compound & case & functional & remark & quadrupole coupling C_Q of ⁶⁷Zn [MHz] \\
\hline
underdense amorphous InGaZnO4 of density 5.53 g/cm³ & Zn atom (bonded to 4 O; 3.97 Å from the defect) at interstitial H (charge -1; as H on metal; nearest metals Zn at 1.7 Å, In at 1.9 Å, Zn at 2.9 Å, In at 2.9 Å and In at 3.4 Å) & HSE06 on r²SCAN geometries & such values missed their lab check; a learned potential made the glass; usually not the lowest form at this charge & -22.8 \\